NbP2 (space group C2/m) by PBEsol -> formation energy -0.80 eV/atom
Al3 Bi1 In2 Sb4 (space group R3m) by HSE06+D3 -> formation energy -0.10 eV/atom
K3CuO2F2 (space group Cmcm) by r²SCAN+rVV10 -> formation energy -2.04 eV/atom
gamma-tellurium dioxide by HSE06 -> formation energy -0.94 eV/atom [measured: TeO2 (P41212): formation enthalpy -77.1 kcal/mol, or -1.11 eV/atom (298 K)]
CrTc4Si3 (space group I4/mcm) by r2SCAN -> formation energy -0.44 eV/atom
O4 Sn1 Zr1 (space group Pmn2<sub>1</sub>) by r2SCAN -> formation energy -2.77 eV/atom
Ag3 F8 N1 O1 (space group P4/n) by r²SCAN+rVV10 -> formation energy -1.12 eV/atom
As1 Cu2 O4 (space group Pnma) by r²SCAN+U -> formation energy -1.06 eV/atom
Pb3Sb4O9 (space group R3) by r2SCAN -> formation energy -1.32 eV/atom
NaBiSnB<sub>12</sub>C<sub>7</sub>N<sub>12</sub>H<sub>16</sub> (space group P1) by r²SCAN+rVV10 -> formation energy -0.76 eV/atom
Na1 Ni4 O5 (space group P-1) by r2SCAN -> formation energy -1.23 eV/atom
B6 Cr1 Mo2 P12 Si2 (space group C2) by HSE06 -> formation energy -0.18 eV/atom